Computed values

CsNaHg2F8 (space group P-1) was studied in r²SCAN shifted to the HSE06 gap, where its n (λ = 589 nm, E at 46° to b) equals 1.49, its n (λ = 589 nm, E at 45° to b) equals 1.95 and its refractive index (589 nm, 44° from c) equals 2.10.